DFT results

Crystal  Case  Functional  Remark  Fermi-referenced Mo 3d5/2 XPS binding energy calibrated to a single measured peak [eV]  Binding energy offset of the molybdenum 3d5/2 photoemission peak from the substrate's own peak [eV]  Initial-state Mo 3d5/2 chemical shift referenced to the substrate signal [eV]  Relaxation contribution to the Mo 3d5/2 chemical shift with respect to the substrate peak [eV]
clean (110) surface of molybdenum  surface Mo atom (bonded to 10 Mo, and to O of the adsorbate; 0.1 Å above the adsorbate-free surface's top heavy atom) beside intact adsorbed SiMe3(OMe), surface concentration Γ = 0.89 nm⁻²  r2SCAN ΔSCF on r2SCAN+rVV10 geometries  its lab check passed, but had no case like this  227.87  -0.03  0.13  -0.16